DFT results

[r²SCAN molecular dynamics] Si(110) with an on-top H monolayer (one per top Si) plus an additional 0.8 HF per nm², recoil ejection of F from the surface, F recoil perpendicular to and away from the surface, outermost site, 1 F–Si surface bond, cell area 1.25 nm², 0 K (remark: this method missed its lab check on differences between elements' cohesive energies): E_th for recoil ejection = 7.06 eV, recoil-threshold to frozen-atom-removal energy ratio = 1.16
[r²SCAN molecular dynamics] H-saturated 4H-SiC(0001) in which each topmost Si carries one H, recoil ejection of SiH from the surface, entire SiH fragment knocked perpendicularly away from the surface, initially held by 3 Si–C bonds with its Si atom 1.49 Å lower than the highest atom, lateral cell area 0.98 nm², 0 K (remark: not checked against measurements): E_th for recoil ejection = 12.9 eV, recoil-threshold to frozen-atom-removal energy ratio = 1.25